Computed values

| Compound | System | Method | Remark | Kinetic isotope effect on the forward rate, hydrogen over deuterium (at 125 °C) | Kinetic isotope effect on the forward rate, hydrogen over deuterium (at 400 °C) | Kinetic isotope effect on the reverse rate, hydrogen over deuterium (at 125 °C) | Kinetic isotope effect on the reverse rate, hydrogen over deuterium (at 400 °C) |
|---|---|---|---|---|---|---|---|
| oxygen vacancy close to the Si(001)–SiO₂ interface in structural model 2 | 1.4 Å into the Si from interface 1, total charge 0, reaction: Si-Si + NH3 → Si-NH2 + H-Si | r2SCAN + harmonic transition-state theory | one path at one site in one model; the bonds that change differ from those named; may include a change elsewhere in the stack; only H's modes are counted, with one too many at the saddle; no tunnelling; not checked against measurements | 4.0 | 2.0 | 1.5 | 1.2 |